DFT results

crystal & space group & system & theory & remark & result \\
\hline
O-Al2 dangling bond near the amorphous-Al2O3/monolayer-MoS2 heterointerface & - & 1.7 Å into the amorphous Al2O3 from interface 1, total charge 0, reaction: O-H + H′2 → O-H′ + HH′ & RPBE & one path at one site in one model; an end point may not be fully relaxed; the path dips below its start; not checked against measurements & ΔEIS relative to a lone neutral passivated DB and H2 gas 0.51 eV \\
gas-phase dissociation NiMe2(tmeda) → NiMe2 + tmeda & - & tmeda: tetramethylethylenediamine & ωB97M-V//ωB97X-D3(BJ) & not checked against measurements; a ground state's spin is unsure & bond cleavage energy at 0 K 1.73 eV \\
α-cristobalite SiO2(101) with 4.9 single silanols per nm² & - & band of the O-H stretch of hydrogen-bonded OH bonded to Si (mixed with the antisymmetric C-H stretch of CH3 bonded to N; C-H stretch of CH3 bonded to N; the lower in wavenumber of 2 such; one mode per cell) at the reacting site after the step O-H* + Mo(NMe2)4 → O-Mo(NMe2)3* + HNMe2, 1.6 nm² cell & r2SCAN+rVV10 & not checked against measurements; the product may have lower forms & out-of-plane IR intensity per cell 360 km/mol \\
cubic Sc2O3 & Ia-3 & Zn migration by the vacancy mechanism, path: the lowest for long-range travel, on Sc's site, paired with a vacancy of Sc, charge -4 & DFT (PBEsol) & the pair may not be bound; a rival form or path lies close; not checked against measurements & migration volume ΔVm = ∂Em/∂P 1.1 Å³; strain derivative of the migration barrier for biaxial strain in the (001) plane (tensile positive), minimum over orientations -105 meV/%; dE_m/dε for in-plane biaxial strain, (001) plane (ε > 0 in tension, max. over orientations) 77 meV/%; min. dE_m/dε over orientations (uniaxial stress ∥ [110], tensile ε > 0) -81 meV/%; highest change in migration barrier per unit tensile strain over all orientations, uniaxial stress along [110] 64 meV/% \\
diffusion of subsurface F toward the Si-terminated tetragonal MoSi2(112) surface & - & 9.7 F/nm² adlayer (8/cell), weakest-bound atom, 2.15–4.3 Å deep → subsurface ≤ 2.15 Å deep, most stable site of each range, rest on the surface & rev-vdW-DF2 + harmonic transition-state theory & not checked against measurements; a whole plane shifted sideways, so it may depend on the slab's size; a lower route may have been missed & log10 k (k in s⁻¹) at 200 °C 7.5; log10 k (k in s⁻¹) at 300 °C 8.5; log10 k (k in s⁻¹) at 400 °C 9.1 \\
amorphous In-Ga-Zn oxide (In:Ga:Zn = 3:1:1) & - & O atom (bonded to 3 In and 1 Zn; 3.19 Å from the defect) at interstitial H (charge +1; as a hydroxyl; nearest metals Zn at 2.3 Å, In at 2.6 Å, In at 2.6 Å, In at 2.6 Å and In at 3.0 Å) & r2SCAN meta-GGA & not checked against measurements; a learned potential made the glass; the structure isn't a minimum in HSE06; includes a lasting rearrangement of the glass; without the cell's charged background, about 0.2 eV higher per unit of positive charge; with the core hole its sign may differ & initial-state contribution to the O 1s binding energy shift from the average over O atoms in the defect-free film -0.11 eV; O 1s binding energy shift in the initial-state approximation, relative to the same atom without the defect 0.03 eV \\
ordered Ge0.25Si0.75 & P-4m2, tetragonal & Nb_Si defect, chemically ordered alloy, 2g lattice site, coordination shell of 2 Si and 2 Ge with mean radius 2.38 Å & HSE06 hybrid DFT & - & Nb dopant offset from the lattice site at q = 0 0.01 Å \\
[Fe(C2H3N3)2(H2O)4]²⁺ dissolved in water & - & octahedral, quintet, ligand bound by 2 ring N, protonated at ring N ×2; ligand, in any protonation state: 1,2,4-triazole & B3LYP-D4/C-PCM with no outer waters & - & harmonic wavenumber of the highest-frequency mode 3828 cm⁻¹ \\
Si (001) (2×1 phase, H-capped elsewhere) & - & gain peak (mostly the symmetric N-H stretch of NH2 bonded to Ge) in the infrared difference spectrum (after less before, reacting groups only, field normal to the surface, 20 cm-1 line width) of the step NH3(g) → NH2* + H* (at the two atoms of one dimer (bare Ge and bare Ge)), simulation cell of 2.4 nm² & r2SCAN+rVV10 & not checked against measurements; the product may have lower forms & gain in integrated IR intensity per cell, taken as that of one line of matching height 2.2 km/mol \\
α-aluminum(III) oxide & R-3c, rhombohedral & (Cl_O–Ge_Al) defect complex, charge +1, spin 1/2, about C1 symmetry, nucleus: Cl with 3 Al at 2.12 to 2.25 Å and 1 Ge at 2.38 Å, part of the defect, 2.38 Å from the atom with the most spin & r2SCAN on HSE06 geometries & this charge is never the stable one & quadrupolar coupling constant CQ of chlorine-35 13.1 MHz; ∫(ρ↑ − ρ↓) dV over the atom's Voronoi cell 0.067 electrons \\
N on O's site in amorphous In-Zn oxide (In:Zn = 5:1) & - & charge -1, as a nitride ion, with N bonded to Zn at 2.02 Å, In at 2.09 Å, In at 2.12 Å, In at 2.14 Å & r2SCAN meta-GGA & a learned potential made the glass & highest harmonic vibrational frequency of the defect atoms (host fixed) 626 cm⁻¹; Bader charge on that N atom -1.53 e \\
monoclinic hafnium(IV) oxide & P2_1/c, monoclinic & (Mg_Hf–Ta_Hf) defect complex, charge -2, spin 1/2, about C1 symmetry, nucleus: O with 1 Ta at 1.98 Å, 1 Hf at 2.00 Å and 1 Mg at 2.04 Å, 1.98 Å from the atom with the most spin & r2SCAN on HSE06 geometries & in a test radical the isotropic part was over 25% off the all-electron value & Fermi contact hyperfine coupling a_iso of ¹⁷O 1.48 MHz; uniaxial hyperfine constant b of the oxygen-17 nucleus (A∥ = a + 2b) -1.64 MHz \\
extra Tl atom in porous OSG (SiCOH) with CH3:Si = 2:3 & - & q = +2, midgap Fermi level, mean over the most stable site in each supercell & HSE06 on r2SCAN geometries & not checked against measurements; the glass is a bond-switching model & dissolution energy with respect to a free Tl atom 2.12 eV \\
adsorbate-free Mo(110) & - & O atom (bonded to C and Si) of intact adsorbed SiPh(OMe)3, coverage 0.65 × 10¹⁴ cm⁻² & PBEsol ΔSCF on r2SCAN+rVV10 geometries & not checked against measurements; the hole is probably overscreened in this small cell; a charge-transfer final state, so the main line may lie higher & core-level O 1s binding-energy shift (relative to O bonded to C and Si in gaseous SiPh(OMe)3, after adding the adsorbate-free surface's work function) 0.01 eV \\
the gas-phase ligand exchange WHCl4 + BH3 → WH2Cl3 + BH2Cl & - & - & ωB97X-D3(BJ) & - & reacting W-Cl bond length in reactant 1 2.25 Å; Mayer bond index for the W-Cl bond that reacts in the first reactant 1.18; q_Hirshfeld(W) in the first reactant 0.49 e; reacting B-H bond distance in reactant 2 1.20 Å; B-H Mayer BO (reacting bond, reactant 2) 0.98; Hirshfeld atomic charge q(B) in the second reactant 0.18 e \\
non-crystalline In–Ga–Zn oxide with [In]:[Ga]:[Zn] = 1:1:2 & - & O atom (neighbours Ga at 1.83 Å (which has 4 O), Zn at 1.92 Å (4 O), Zn at 1.92 Å (4 O); 3.45 Å from the defect) at an O vacancy (charge +2; the missing O was bonded to 4 Zn; nearest metals Zn at 2.2 Å, Zn at 2.5 Å, Zn at 2.6 Å, Ga at 3.3 Å and Ga at 3.6 Å) & r2SCAN meta-GGA & not checked against measurements; a learned potential made the glass; without the cell's charged background, about 0.2 eV higher per unit of positive charge; with the core hole its sign may differ & initial-state contribution to the O 1s binding energy shift from the average over O atoms in the defect-free film -0.03 eV; O 1s binding energy shift in the initial-state approximation, relative to the same atom without the defect -0.72 eV \\